Simulation summary

* TiV2Re3 (space group P4/mmm): r2SCAN ε2 at 3 eV excluding the intraband (Drude) term 22, ε2 at 5 eV excluding the intraband (Drude) term 17
* RhIrAl2 (space group Fm-3m): r2SCAN ε2 at 0.5 eV excluding the intraband (Drude) term 23, ε2 at 0.75 eV excluding the intraband (Drude) term 27, ε2 at 1 eV excluding the intraband (Drude) term 25, ε2 at 1.25 eV excluding the intraband (Drude) term 23, ε2 at 1.5 eV excluding the intraband (Drude) term 20, ε2 at 2 eV excluding the intraband (Drude) term 15
* monoclinic AgZn3Al4 (space group C2/m): r2SCAN ε2 at 0.5 eV excluding the intraband (Drude) term 169, ε2 at 0.75 eV excluding the intraband (Drude) term 96, ε2 at 1 eV excluding the intraband (Drude) term 75, ε2 at 1.25 eV excluding the intraband (Drude) term 64, ε2 at 1.5 eV excluding the intraband (Drude) term 47, ε2 at 2 eV excluding the intraband (Drude) term 28
* orthorhombic Sc6Ni5Ga (space group Cmmm): r2SCAN ε2 at 0.5 eV excluding the intraband (Drude) term 53, ε2 at 0.75 eV excluding the intraband (Drude) term 25, ε2 at 1 eV excluding the intraband (Drude) term 13, ε2 at 1.25 eV excluding the intraband (Drude) term 8.1, ε2 at 1.5 eV excluding the intraband (Drude) term 5.4, ε2 at 2 eV excluding the intraband (Drude) term 7.3
* trigonal Sc3ZrAl8 (space group P3m1): r2SCAN ε2 at 3 eV excluding the intraband (Drude) term 18, ε2 at 5 eV excluding the intraband (Drude) term 9.8
* orthorhombic ordered Ba0.5Sr0.5In (space group Pmm2): r2SCAN ε2 at 3 eV excluding the intraband (Drude) term 8.7, ε2 at 5 eV excluding the intraband (Drude) term 3.3
* tetragonal Nb2AlSb3 (space group P-4m2): r2SCAN ε2 at 0.5 eV excluding the intraband (Drude) term 23, ε2 at 0.75 eV excluding the intraband (Drude) term 23, ε2 at 1 eV excluding the intraband (Drude) term 14, ε2 at 1.25 eV excluding the intraband (Drude) term 13, ε2 at 1.5 eV excluding the intraband (Drude) term 15, ε2 at 2 eV excluding the intraband (Drude) term 17
* orthorhombic SrRuIn4 (space group Pmma): r2SCAN ε2 at 0.5 eV excluding the intraband (Drude) term 41, ε2 at 0.75 eV excluding the intraband (Drude) term 20, ε2 at 1 eV excluding the intraband (Drude) term 17, ε2 at 1.25 eV excluding the intraband (Drude) term 20, ε2 at 1.5 eV excluding the intraband (Drude) term 24, ε2 at 2 eV excluding the intraband (Drude) term 26
* orthorhombic Cu5AgAl2 (space group Pbam): r2SCAN ε2 at 0.5 eV excluding the intraband (Drude) term 35, ε2 at 0.75 eV excluding the intraband (Drude) term 8.0, ε2 at 1 eV excluding the intraband (Drude) term 3.3, ε2 at 1.25 eV excluding the intraband (Drude) term 1.9, ε2 at 1.5 eV excluding the intraband (Drude) term 1.3, ε2 at 2 eV excluding the intraband (Drude) term 2.5
* rhombohedral ZnInP (space group R-3m): r2SCAN ε2 at 3 eV excluding the intraband (Drude) term 17, ε2 at 5 eV excluding the intraband (Drude) term 8.1
* orthorhombic SrAg (space group Pnma): r2SCAN ε2 at 3 eV excluding the intraband (Drude) term 3.4, ε2 at 5 eV excluding the intraband (Drude) term 2.5
* CsPo2O6 (space group Fd-3m): r2SCAN ε2 at 3 eV excluding the intraband (Drude) term 2.9, ε2 at 5 eV excluding the intraband (Drude) term 2.5
* monoclinic SrCaAg (space group C2/m): r2SCAN ε2 at 3 eV excluding the intraband (Drude) term 2.9, ε2 at 5 eV excluding the intraband (Drude) term 3.1
* orthorhombic SrIrSb2 (space group Immm): r2SCAN+rVV10 ε2 at 0.5 eV excluding the intraband (Drude) term 28, ε2 at 0.75 eV excluding the intraband (Drude) term 16, ε2 at 1 eV excluding the intraband (Drude) term 16, ε2 at 1.25 eV excluding the intraband (Drude) term 19, ε2 at 1.5 eV excluding the intraband (Drude) term 16, ε2 at 2 eV excluding the intraband (Drude) term 13
* cubic Ta2MoRh (space group Fm-3m): r2SCAN ε2 at 3 eV excluding the intraband (Drude) term 25, ε2 at 5 eV excluding the intraband (Drude) term 14
* LiMg4PdAu2 (space group R-3m): r2SCAN ε2 at 3 eV excluding the intraband (Drude) term 8.1, ε2 at 5 eV excluding the intraband (Drude) term 4.2
* monoclinic Pt4GaSi3 (space group Pm): r2SCAN ε2 at 0.5 eV excluding the intraband (Drude) term 16, ε2 at 0.75 eV excluding the intraband (Drude) term 7.3, ε2 at 1 eV excluding the intraband (Drude) term 6.5, ε2 at 1.25 eV excluding the intraband (Drude) term 8.8, ε2 at 1.5 eV excluding the intraband (Drude) term 11, ε2 at 2 eV excluding the intraband (Drude) term 15
* cubic GaW4S8 (space group F-43m): r2SCAN ε2 at 0.5 eV excluding the intraband (Drude) term 3.2, ε2 at 0.75 eV excluding the intraband (Drude) term 0.28, ε2 at 1 eV excluding the intraband (Drude) term 0.04, ε2 at 1.25 eV excluding the intraband (Drude) term 3.2, ε2 at 1.5 eV excluding the intraband (Drude) term 0.67, ε2 at 2 eV excluding the intraband (Drude) term 1.7
* V4WRu3 (space group Pmmm): r2SCAN ε2 at 3 eV excluding the intraband (Drude) term 30, ε2 at 5 eV excluding the intraband (Drude) term 13
* rhombohedral BaIrInSn (space group R3m): r2SCAN ε2 at 0.5 eV excluding the intraband (Drude) term 21, ε2 at 0.75 eV excluding the intraband (Drude) term 13, ε2 at 1 eV excluding the intraband (Drude) term 21, ε2 at 1.25 eV excluding the intraband (Drude) term 30, ε2 at 1.5 eV excluding the intraband (Drude) term 19, ε2 at 2 eV excluding the intraband (Drude) term 11
* cubic MnRh3H4 (space group Pm-3m): r2SCAN ε2 at 3 eV excluding the intraband (Drude) term 15, ε2 at 5 eV excluding the intraband (Drude) term 4.5
* rhombohedral Mg2Ti2Pt3 (space group R3m): r2SCAN ε2 at 0.5 eV excluding the intraband (Drude) term 15, ε2 at 0.75 eV excluding the intraband (Drude) term 58, ε2 at 1 eV excluding the intraband (Drude) term 75, ε2 at 1.25 eV excluding the intraband (Drude) term 44, ε2 at 1.5 eV excluding the intraband (Drude) term 34, ε2 at 2 eV excluding the intraband (Drude) term 19
* MgIrGa4 (space group Pmma): r2SCAN ε2 at 3 eV excluding the intraband (Drude) term 24, ε2 at 5 eV excluding the intraband (Drude) term 8.2
* tetragonal Sc2NiAu (space group P4/mmm): r2SCAN ε2 at 0.5 eV excluding the intraband (Drude) term 17, ε2 at 0.75 eV excluding the intraband (Drude) term 11, ε2 at 1 eV excluding the intraband (Drude) term 7.6, ε2 at 1.25 eV excluding the intraband (Drude) term 4.7, ε2 at 1.5 eV excluding the intraband (Drude) term 4.1, ε2 at 2 eV excluding the intraband (Drude) term 6.0
* GdPt2Si2 (space group P4/nmm): r2SCAN ε2 at 3 eV excluding the intraband (Drude) term 9.3, ε2 at 5 eV excluding the intraband (Drude) term 8.8
* HfZr3Rh4 (space group P4/mmm): r2SCAN ε2 at 0.5 eV excluding the intraband (Drude) term 41, ε2 at 0.75 eV excluding the intraband (Drude) term 26, ε2 at 1 eV excluding the intraband (Drude) term 20, ε2 at 1.25 eV excluding the intraband (Drude) term 15, ε2 at 1.5 eV excluding the intraband (Drude) term 12, ε2 at 2 eV excluding the intraband (Drude) term 9.3
* ZrRhIrSn (space group I-4m2): r2SCAN ε2 at 3 eV excluding the intraband (Drude) term 19, ε2 at 5 eV excluding the intraband (Drude) term 14
* orthorhombic La2Ag3In (space group Fmmm): r2SCAN ε2 at 0.5 eV excluding the intraband (Drude) term 78, ε2 at 0.75 eV excluding the intraband (Drude) term 43, ε2 at 1 eV excluding the intraband (Drude) term 34, ε2 at 1.25 eV excluding the intraband (Drude) term 27, ε2 at 1.5 eV excluding the intraband (Drude) term 21, ε2 at 2 eV excluding the intraband (Drude) term 14
* tetragonal Er2CdGe2 (space group P4/mbm): r2SCAN ε2 at 0.5 eV excluding the intraband (Drude) term 24, ε2 at 0.75 eV excluding the intraband (Drude) term 20, ε2 at 1 eV excluding the intraband (Drude) term 19, ε2 at 1.25 eV excluding the intraband (Drude) term 20, ε2 at 1.5 eV excluding the intraband (Drude) term 21, ε2 at 2 eV excluding the intraband (Drude) term 18
* monoclinic Ce2TiReN6 (space group P21/c): r2SCAN ε2 at 3 eV excluding the intraband (Drude) term 11, ε2 at 5 eV excluding the intraband (Drude) term 6.3
* SrCaAuSn (space group F-43m): r2SCAN ε2 at 3 eV excluding the intraband (Drude) term 6.9, ε2 at 5 eV excluding the intraband (Drude) term 3.2
* tetragonal La2ScPd3Ge4 (space group P-4m2): r2SCAN ε2 at 0.5 eV excluding the intraband (Drude) term 62, ε2 at 0.75 eV excluding the intraband (Drude) term 31, ε2 at 1 eV excluding the intraband (Drude) term 22, ε2 at 1.25 eV excluding the intraband (Drude) term 19, ε2 at 1.5 eV excluding the intraband (Drude) term 22, ε2 at 2 eV excluding the intraband (Drude) term 14